DFT results

| formula | symmetry | functional | result |
|---|---|---|---|
| Ce(SO4)(OH) | P21/c | r2SCAN+U | 5d-projected electron count per Ce site in the occupied bands 1.1; occupied Ce 5d band center relative to the valence band maximum -5.69 eV; 4f-projected electron count per Ce site in the occupied bands 1.2; occupied Ce 4f band center relative to the valence band maximum -0.20 eV; 1s-projected electron count per H site in the occupied bands 0.3; occupied H 1s band center relative to the valence band maximum -7.08 eV |
| CsTaCl2F4 | P42/mcm | r2SCAN | 5p-projected electron count per Cs site in the occupied bands 6.0; occupied Cs 5p band center relative to the valence band maximum -5.14 eV; 5d-projected electron count per Ta site in the occupied bands 2.2; occupied Ta 5d band center relative to the valence band maximum -3.59 eV; 3p-projected electron count per Cl site in the occupied bands 5.4; occupied Cl 3p band center relative to the valence band maximum -0.66 eV |